Computed values

Q: What does r²SCAN ΔSCF on r²SCAN+rVV10 geometries give for a surface Ru atom (bonded to 9 Ru, and to O of the adsorbate; level with the adsorbate-free surface's top heavy atom; one of 5 alike) beside reacted RuO4 (split into O2Ru (on Ru) and 2 × O (on Ru)) on bare Ru(0001) (coverage 0.99 per nm²) (remark: its lab check passed, but had no case like this; other products may be lower)?
A: The ruthenium 3d5/2 electron binding energy below the Fermi level after calibration against a single experimental peak is 280.01 eV, the ΔBE(Ru 3d5/2) vs. the substrate peak is 0.01 eV, the ΔBE_initial(Ru 3d5/2) vs. substrate peak is 0.08 eV and the final-state contribution to the Ru 3d5/2 core-level shift relative to the substrate peak is -0.07 eV.